Calculated properties

| Formula | Symmetry | System | Method | Remark | Result |
|---|---|---|---|---|---|
| amorphous In-Ga oxide (In:Ga = 2:1) | - | In atom (with a share of the trapped electrons; neighbours O at 2.09, 2.25, 2.35, 2.40, 2.42 and 2.46 Å; nearest metal In at 2.90 Å; 6.41 Å from the defect) at interstitial H (charge -1; as a hydroxyl; nearest metals Ga at 2.3 Å, In at 2.6 Å, Ga at 2.7 Å, In at 3.0 Å and Ga at 3.5 Å) | r2SCAN | such values missed their lab check, which had only other elements; a learned potential made the glass; it may ionize in a larger cell; metals trap two of the electrons, and in HSE06 such forms are almost never as stable as charge +1; includes a lasting rearrangement of the glass | quadrupole coupling C_Q of ¹¹⁵In -272 MHz; field-gradient asymmetry η 0.60 |
| Al3Sc | Pm-3m | N interstitial (N_i), energetically preferred site, N with 4 Al and 2 Sc neighbors, NH3 as the N source, H2 released | r²SCAN+rVV10 on rescaled r²SCAN geometries | not checked against measurements | solution energy (without zero-point energy) 0.23 eV; solution energy (with zero-point energy from r2SCAN) -0.20 eV |
| Al3Ti | I4/mmm | free-standing (112) nanofilm (thickness 0.69 nm), D022 structure, 3 atomic layers, 300 K, current along [11-1] | r2SCAN | not checked against measurements; magnetic here, unlike the bulk, perhaps spuriously; functionals differ widely on its moments | ballistic conductance per width (Fermi level shifted by -0.2 eV) 4.72 G₀/nm; ballistic conductance per width (Fermi level shifted by -0.1 eV) 3.82 G₀/nm; ballistic conductance per width (Fermi level shifted by +0.1 eV) 3.36 G₀/nm; ballistic conductance per width (Fermi level shifted by +0.2 eV) 3.13 G₀/nm |
| Cu | Fm-3m | (111) cleavage with Te replacing Cu atoms at the fracture plane, tellurium sheet concentration 4.52/nm², equivalent to 1 in every 4 primitive planar cells, neutral supercell, split at an interlayer distance of 2.06 Å | r2SCAN | this method missed its lab check | change in the relaxed work of separation per Te atom (its segregation energy from the crystal to the new surface, negative if it embrittles) -2.93 eV; relative change in the relaxed work of separation (from the pure crystal's) -67.5 % |
| gas-phase dissociative ionization e⁻ + Cu(acac)(CO) → Cu(CO)⁺ + acac + 2 e⁻ | - | acac: acetylacetonato | r²SCAN-D4//ωB97X-D3(BJ) | not checked against measurements | thermochemical threshold energy at 0 K 11.67 eV |
| WSi2 | I4/mmm | La impurity, chemical-potential range limited by precipitation of the pure elements or by vacancies forming spontaneously, without other compounds as competing phases | RPBE on r²SCAN geometries | the same calculation in r2SCAN missed its lab check; may not be converged with the cell's size; this route is in doubt | equilibrium activation energy of diffusion by Si vacancies, from its most stable site (W-rich) 0.91 eV; equilibrium activation energy of diffusion by Si vacancies, from its most stable site (Si-rich) 2.17 eV |
| diamond cubic Si | Fd-3m | divacancy (Vac_Si–Vac_Si), overall spin moment 1 μB when the defect charge is -1, 0 μB when it is -2 | HSE06 | the spin is unsure; may be a broken-symmetry spin state; the carrier changes its orbital on the way; such barriers missed their lab check, and real ones can be far lower | classical capture barrier from the configuration-coordinate curves (electron capture at charge -1) 0.00 eV; Marcus capture barrier (electron capture at charge -1) 0.00 eV; Marcus capture barrier (hole capture at charge -2) 0.80 eV |
| β-Si3N4(0001) with 6.0 NH2 and 6.0 NH per nm² | - | band of the antisymmetric deformation of CH3 bonded to Si (4 modes per cell) at the reacting site after the step N-H* + SiMe2(NMe2)2 → N-SiMe2(NMe2)* + HNMe2, 1.5 nm² cell | PBEsol | such values missed their lab check in r2SCAN+rVV10; the product may have lower forms | harmonic wavenumber (intensity-weighted mean) 1386 cm-1 |
| transformation of Si(CH3)2(OSiH3)2 plus H2O into Si(OH)(CH3)2(OSiH3) plus SiH3(OH) under aqueous conditions | - | 1 molar in pure water, molecules treated as undissociated, explicit solvent omitted | PBE0-D3(BJ)/SMD//B3LYP-D4 | checked against only a few measurements | Gibbs energy of reaction at 25 °C 8.8 kJ/mol |
| an O vacancy near the interface of amorphous HfO2 on amorphous InGa3Zn2O8 | - | 0.7 Å into the amorphous InGa3Zn2O8 from interface 1 | HISS | one site in one model; shallow levels aren't counted; a nearby site is lower; a lower state of another sort isn't counted; a lower structure may be missing | stable charge with the Fermi level at the VBM of amorphous InGa3Zn2O8 2 e; stable charge with the Fermi level at the CBM of amorphous InGa3Zn2O8 0.00 e |
| underdense amorphous InGaZnO4 of density 5.53 g/cm³ | - | O atom (bonded to 2 Ga and 1 Zn; 2.84 Å from the defect) at interstitial H (charge -1; as H on metal; nearest metals Ga at 1.7 Å, Ga at 2.0 Å, Zn at 2.9 Å, Ga at 2.9 Å and Ga at 3.4 Å) | r2SCAN | not checked against measurements; a learned potential made the glass; usually not the lowest form at this charge; includes a lasting rearrangement of the glass; without the cell's charged background, about 0.2 eV higher per unit of positive charge; with the core hole its sign may differ | initial-state O 1s binding-energy shift (relative to its element's mean in the defect-free film) 0.07 eV; initial-state O 1s binding-energy shift (relative to the same atom without the defect) -0.11 eV |
| Σ3 (111)[1-10] symmetric tilt grain boundary in diamond-cubic Ge | - | - | r2SCAN | not checked against measurements; may not be converged | work of separation 2.56 J/m² |
| cubic Laves phase Al2La | Fd-3m | - | LAK | not checked against measurements | Fermi surface area summed over both spins 18.2 Å⁻²; mean Fermi velocity 4.86 ×10⁵ m/s; density of states at the Fermi level 0.604 states/(eV atom) |
| amorphous Al2O3 with 7.2 OH per nm² | - | reaction SiMe(NMe2)3 → SiMe(NMe2)2* + NMe2* (SiMe(NMe2)3 = tris(dimethylamino)(methyl)silane), 1.11 nm² cell, gas at 10 Pa | transition-state theory on ωB97M-V//r²SCAN+rVV10 | r2SCAN+rVV10 missed its lab check on sticking probabilities; a lower path may exist; one patch of a glass that a learned potential made; the slab has a lower form; with estimated vibrations | log10 of the rate constant of the reaction from the adsorbed state in s⁻¹ (250 °C) -5.6 |
| Cl-exchanged α-cristobalite SiO2(101) (initially 4.9 single silanols per nm², 0.6 OH per nm² replaced by Cl) | - | reaction OH(surface) + HCl(g) → Cl(surface) + H2O(g), simulation cell with a 1.63 nm² cross-section parallel to the surface | RPBE//r²SCAN+rVV10 | not checked against measurements | mean reaction energy (from zero up to this coverage) 0.12 eV |
| Mo | Im-3m | free-standing 1.42 nm thick (100) film, 9 atomic layers | r2SCAN | not checked against measurements | excess energy over the bulk crystal (0 K) 0.488 eV/atom; excess energy per nominal surface area (0 K) 3.54 J/m² |
| amorphous SiO2 with one OH group to six Si (modelled as Si36O75H6) | - | one H2O molecule, at one cell's lowest site, centred 2.45 Å from the nearest atom of the undisturbed glass, closest contact O to H 1.73 Å | PBE0-D3(BJ) on r²SCAN+rVV10 geometries | not checked against measurements; the glass is a bond-switching model | solution energy (from the free gas, negative if bound) -0.68 eV |
| clean Co(0001) | - | surface Co atom (bonded to 9 Co, and to Cl of the adsorbate; 0.1 Å above the adsorbate-free surface's top heavy atom; one of 3 alike) beside reacted HCl (split into Cl (on Co) and H (on Co)), surface coverage 1.19 nm⁻² | PBEsol ΔSCF on r²SCAN+rVV10 geometries | its calibration, in a metal, may not carry over; other products may be lower; about the mean of a spin-split line | core-level Co 2p3/2 binding energy (from the Fermi level, calibrated to one measured line) 778.15 eV |
| gaseous AuCl(NMe3) | - | - | PBE0-D3(BJ) | - | dipole moment 8.70 D; HOMO energy -6.82 eV; calculated HOMO-LUMO gap 6.21 eV; zero-point energy 328.0 kJ/mol; standard entropy at 298 K 378 J/(mol K); harmonic wavenumber of the strongest infrared band 3022 cm-1 |
| gas-phase ion-pair formation e⁻ + CoMe(CO) → Co(CO)⁺ + CH3⁻ + e⁻ | - | - | CCSD(T)//ωB97X-D3(BJ) | not checked against measurements | thermochemical threshold energy at 0 K 9.70 eV |
| a Ga dangling bond (backed by three N) near the interface of Al2O3 on Al0.25Ga0.75N(0001) | - | 0.9 Å into the Al0.25Ga0.75N from interface 1, the Ga face, (0001), of Al0.25Ga0.75N against Al2O3, total charge 0, reaction: Ga-H + H′2 → Ga-H′ + HH′ | r²SCAN + transition-state theory with a kT/h prefactor | one path at one site in one model; not checked against measurements | log10 of the zero-point-corrected forward rate per second (at 125 °C) -0.5; log10 of the zero-point-corrected forward rate per second (at 400 °C) 5.2; log10 of the zero-point-corrected reverse rate per second (at 125 °C) -5.2; log10 of the zero-point-corrected reverse rate per second (at 400 °C) 2.4 |
| bare W(110) | - | surface W atom (bonded to 10 W, and to Cl of the adsorbate; level with the adsorbate-free surface's top heavy atom; one of 4 alike) beside reacted AlCl3 (split into AlCl (on W) and 2 × Cl (on W)), coverage 0.88 per nm² | RPBE ΔSCF on r²SCAN+rVV10 geometries | its lab check passed, but had no case like this; other products may be lower | core-level W 4f7/2 binding energy (from the Fermi level, calibrated to one measured line) 31.25 eV; core-level W 4f7/2 binding-energy shift (relative to the substrate's own line) -0.14 eV |
| monoclinic (P21/c) ZrO2 with Si on 12.5% of the cation sites | - | stress-free, one quasi-random Zr28Si4O64 cell | r2SCAN | not checked against measurements; the monoclinic phase is strongly distorted; a more distorted form of the stress-free monoclinic phase is lower | mean optical permittivity 4.68 |
| Ga-Zn-O in the amorphous phase (Ga:Zn at. ratio 1:2) | - | O atom (bonded to 3 Ga; to 3 Ga and 1 Zn without the defect; 2.54 Å from the defect) at an O vacancy holding one H (charge -1; as H on metal; the missing O was bonded to 2 Ga and 1 Zn; nearest metals Ga at 1.6 Å, Ga at 1.7 Å, Zn at 2.1 Å, Zn at 2.6 Å and Zn at 3.5 Å) | HSE06 on r²SCAN geometries | such values missed their lab check; a learned potential made the glass; metals trap two of the electrons, and in HSE06 such forms are almost never as stable as charge +1 | quadrupole coupling C_Q of ¹⁷O 5.39 MHz |
| anatase TiO2 with 4 Ga for Ti and 4 Sb for Ti in 8 formula units | - | lowest arrangement found, stress-free, space group P2/c | HSE06 on r²SCAN+rVV10 geometries | not checked against measurements | calculated band gap 3.73 eV |
| monoclinic HfO2 | P21/c | Au on Hf's site, net spin 0 μB at charge +1 and 1 μB at charge 0, in a metastable form at charge 0 | DD-r²SCAN | one charge is never the lowest (negative U); such values missed their lab check | emission width at 0 K (electron capture at charge +1) 0.63 eV |
| monoclinic ZrO2 | - | B interstitial (B_i) | DD-RSH-CAM | - | distance from the B atom to its nearest neighbour, O (charge +3) 1.42 Å; distance from the B atom to its nearest neighbour, O (charge +1) 1.39 Å; distance from the B atom to its nearest neighbour, O (charge -1) 1.49 Å |
| a-Ta2O5 (4.7 OH/nm²) | - | MoCl5 adsorbed on a full inhibitor layer of aniline (bound by aniline + OH* → C6H6N* + H2O; 3.9 per nm²), cell footprint 1.27 nm² | optB88-vdW//r²SCAN+rVV10 | not checked against measurements; its electronic state is in doubt; one patch of a glass that a learned potential made; the adsorbed precursor is ionized, so this holds only at about one per cell; the slab has a lower form | molecular adsorption energy (negative if bound) -0.96 eV |
| CCC on Ru(10-15) | - | - | optB88-vdW//rev-vdW-DF2 | the same calculation in rev-vdW-DF2 missed its lab check | formation energy (against CH4(g) and H2(g)) 4.01 eV |
| the gas-phase reaction Si(CH3)2(N(CH3)2)2 + B(OH)(OSiH3)2 → Si(CH3)2(N(CH3)2)(OB(OSiH3)2) + HN(CH3)2 | - | second reactant: a molecular model of boron's hydroxyl; surface modeled: silica | ωB97X-D3(BJ) | - | Si-O distance (new bond in the first product) 1.68 Å; Si-O Mayer bond order (new bond in the first product) 1.00; Hirshfeld charge on the Si at the reaction site in the first product 0.47 e; H-N distance (new bond in the second product) 1.01 Å; H-N Mayer bond order (new bond in the second product) 0.98 |
| bixbyite In2O3 | Ia-3 | N on O's site next to N on O's site, charge +3, spin 1/2, about C1 symmetry, nucleus: In with 5 O at 2.09 to 2.20 Å and 1 N at 2.45 Å, 2.45 Å from the atom with the most spin | r²SCAN on HSE06 geometries | - | quadrupole coupling eQVzz/h of ¹¹⁵In 238 MHz; net spin on the atom (in its Voronoi cell) 0.024 electrons |
| the reaction CCHCHC* → CCHCC* + H* on Rh(211) | - | - | r²SCAN+rVV10//rev-vdW-DF2 | the same calculation in rev-vdW-DF2 missed its lab check; the slab's lower magnetic state isn't used | activation barrier from the adsorbed reactant 1.22 eV |